Calculated properties

We ran HSE06 hybrid DFT on B2 GaRu and found that its density of electronic states g(E) within roughly 0.2 eV on either side of the Fermi level is 0.534 states/eV per atom and its mean carrier speed at the Fermi energy is 8.160 10⁵ m/s.
When InFeRuV (space group F4̄3m, #216) is calculated with DFT (PBEsol), the density of electronic states g(E) within roughly 0.2 eV on either side of the Fermi level is 0.267 states/eV per atom, the mean carrier speed at the Fermi energy is 2.478 10⁵ m/s, the VRH shear modulus G is 79.90 GPa, the VRH-averaged elastic modulus E is 214.2 GPa, the c11 is 336.3 GPa and the c12 is 166.9 GPa.
When Pt₃ZrGe₂Si₂ (space group Pm, #6) is calculated with MACE-MPA-0 (machine-learned potential), the volume per atom is 17 Å³/atom.
We ran HLE17 on Sn₂Ir (space group Fm3̄m, #225) (+0.8% biaxial strain in the (001) plane) and found that its density of electronic states g(E) within roughly 0.2 eV on either side of the Fermi level is 0.408 states/eV per atom and its mean carrier speed at the Fermi energy is 7.973 10⁵ m/s.
In experiments on NiAl (Pm-3m), the formation enthalpy is -118 kJ/mol, or -0.611 eV/atom (β′, 298 K). When B2 nickel monoaluminide is calculated with r2SCAN-L (remark: doubtful: it includes the strain energy of another functional's geometry), the ΔHf is -0.7 eV per atom.
We ran HSE06 hybrid DFT on Bi₂Hf₆As (space group P6̄2m, #189) and found that its volume per atom is 22 Å³/atom.
When AuPd₂Te₆ (space group P3̄1m, #162) (-2.4% biaxial strain in the (0001) plane) is calculated with DFT (PBEsol), the volume per atom is 24 Å³/atom.
We ran DFT (PBEsol) on Ge₄STe₃ (space group R3m, #160) (-0.5% biaxial strain in the (0001) plane) and found that its strain energy Es is 0.340 meV atom⁻¹ and its ⟨σ∥⟩ (tension positive) is -0.373 GPa.